Simulation summary

When CsNbO6Pu [Imma] is calculated with r2SCAN+U, the first-neighbor distance r(Nb–O) is 1.95 angstrom, the first-neighbor distance r(Pu–O) is 2.04 angstrom and the first-neighbor distance r(Cs–O) is 3.28 angstrom.

We ran r2SCAN meta-GGA on O5PaTlV [C2/c] and found that its average on-site plus induced spin moment μ_s per V is 1 Bohr magnetons.

We ran r2SCAN meta-GGA on GaNiSi [P4/nmm] and found that its DOS at E_F is 0.30 per eV per atom.

We ran r2SCAN meta-GGA on B6CrMn2 [Immm] and found that its Re(ε) at 633 nm is 14 and its imaginary part of the dielectric constant at a wavelength of 633 nm is 22.

When Cl5STaTl2 [I4mm] is calculated with r2SCAN+rVV10, the calculated minimum direct band gap is 2.52 eV and the calculated SOC-corrected band gap is 2.24 eV.

When Au6MgSn [P4/mmm] is calculated with r2SCAN meta-GGA (remark: metallic, and in good metals electrons carry most of the heat), the Pugh ratio (K/G) is 12.2, the longitudinal wave velocity is 2.93 km s⁻¹, the transverse acoustic velocity is 0.80 km s⁻¹, the average elastic wave velocity v_m is 0.91 km s⁻¹, the characteristic Debye temperature Θ is 103 K and the lower limit of lattice thermal conductivity is 0.36 W/(m K).

When Bi2IrO6Sr [P21/c] is calculated with r2SCAN meta-GGA, the average on-site plus induced spin moment μ_s per Ir is 1 Bohr magnetons.

We ran r2SCAN+rVV10 on FI4Pa [I4/m] and found that its E_hull is 27 meV atom⁻¹, its atomisation energy per atom is 3.88 eV atom⁻¹, its calculated density is 5.27 g/cm3 and its energy of formation including the spin-orbit interaction is -1.634 eV atom⁻¹.

When PtInAl [Pnma] is calculated with r2SCAN meta-GGA, the size of the Al NMR quadrupolar coupling C_Q is 1.80 MHz and the highest zero-field quadrupole resonance frequency of the Al nuclei is 0.478 MHz.

We ran r2SCAN with spin–orbit coupling on B6Fe2Ni21 [Fm-3m] and found that its spin magnetisation is 0.47 T.

When Zr2NbSn [P4/mmm] is calculated with r2SCAN meta-GGA, the ρ × λ (worst axis) is 17.1 ×10⁻¹⁶ Ω m².

When As4Ni6Y [P-6m2] is calculated with r2SCAN meta-GGA, the Im ε_inter at ħω = 3 eV is 12 and the Im ε_inter at ħω = 5 eV is 9.7.

We ran r2SCAN meta-GGA on CrIrRh4 [Cmmm] and found that its Im ε_inter at ħω = 3 eV is 21 and its Im ε_inter at ħω = 5 eV is 5.0.

We ran r2SCAN meta-GGA on Sc2Ti2Ge2C [I4/mmm] and found that its DOS at E_F is 0.52 per eV per atom.

When AgGa5Sr2 [Cmcm] is calculated with r2SCAN meta-GGA, the R(450 nm) is 58 %, the R(550 nm) is 56 %, the R(633 nm) is 57 % and the R(650 nm) is 57 %.

When ScPd2ZnAl2 [P-3m1] is calculated with r2SCAN meta-GGA, the Im ε_inter at ħω = 0.5 eV is 64, the Im ε_inter at ħω = 0.75 eV is 56, the Im ε_inter at ħω = 1 eV is 29, the Im ε_inter at ħω = 1.25 eV is 24, the Im ε_inter at ħω = 1.5 eV is 18 and the Im ε_inter at ħω = 2 eV is 13.

We ran r2SCAN+U shifted to the HSE06 gap on Rb2NiPt2O6 [C2/m] and found that its refractive index n for 589 nm light polarised normal to (001) is 2.00, its a-axis refractive index at 589 nm is 2.33 and its index of refraction for b-polarized light (589 nm) is 2.33.

We ran HSE06 hybrid DFT on FNZr [R-3m] and found that its calculated minimum direct band gap is 3.19 eV and its calculated SOC-corrected band gap is 3.19 eV.

We ran r2SCAN meta-GGA on K2Na3O10P3 [C2/c] and found that its elastic stiffness C46 is -1.6 GPa.

We ran r2SCAN meta-GGA on Ni2Sr3Zn4 [C2/m] and found that its average QTAIM charge of Sr is 1.30 e, its average QTAIM charge of Ni is -0.83 e and its average QTAIM charge of Zn is -0.56 e.

We ran r2SCAN meta-GGA on Ca2O16Zr7 [R-3] and found that its hydrostatic pressure coefficient of the energy gap is 2.5 meV/GPa, its calculated volumetric deformation potential of the energy gap is -0.46 eV, its calculated V(∂E_g^dir/∂V) is 0.75 eV and its bulk modulus (K) is 185 GPa.

We ran r2SCAN meta-GGA on CaGa [Pnma] and found that its ρ × λ (worst axis) is 28.4 ×10⁻¹⁶ Ω m².

We ran r2SCAN meta-GGA on Au2La3Pd4 [C2/m] and found that its average interband ε₂ between 800 and 2500 nm is 26.

We ran r2SCAN+rVV10 shifted to the HSE06 gap on Br6HgPdRb2 [I4/mmm] and found that its calculated onset–gap separation (E_onset − E_gap) is 0.23 eV, its photon energy at which the direct absorption coefficient reaches 10 μm⁻¹ is 1.75 eV, its α_direct at λ = 589 nm is 29 per μm and its ideal PCE at 0.5 μm absorber thickness (direct transitions only) is 23.8 %.

We ran r2SCAN meta-GGA on Co3Si4 [C2/m] and found that its DOS at E_F is 0.59 per eV per atom.

When C3H5Cl3MnN2 [C2/c] is calculated with r2SCAN+rVV10, the m_e* along b is 3.8 mₑ and the effective electron mass at 4° to the [10−1] direction is 48 mₑ.

When InRhTb4 [F-43m] is calculated with r2SCAN meta-GGA, the average atomic basin volume of terbium from Bader analysis is 23.1 Å3, the average atomic basin volume of rhodium from Bader analysis is 31.6 Å3 and the average atomic basin volume of indium from Bader analysis is 34.4 Å3.

When N3Zr4 [I4/mmm] is calculated with r2SCAN meta-GGA, the heat of formation is -1.68 eV atom⁻¹.

We ran r2SCAN meta-GGA on MoRh2Pt2 [C2/m] and found that its heat of formation is -0.22 eV atom⁻¹.

When Cu3In3O8 [P21/c] is calculated with r2SCAN meta-GGA, the elastic stiffness C46 is -1.5 GPa.

We ran r2SCAN+rVV10 on SSe3Sn3 [P21/m] and found that its tin 5s occupation number per atom is 1.6, its barycentre of the filled part of the Sn 5s band referenced to the Fermi energy is -6.63 eV, its tin 5p occupation number per atom is 1.9, its selenium 4p occupation number per atom is 4.5, its barycentre of the filled part of the Se 4p band referenced to the Fermi energy is -3.01 eV and its sulfur 3p occupation number per atom is 4.6.

We ran r2SCAN meta-GGA on Ba3Sn5 [Fdd2] and found that its d_NN(Sn–Sn) is 2.86 angstrom and its first-neighbor distance r(Ba–Sn) is 3.65 angstrom.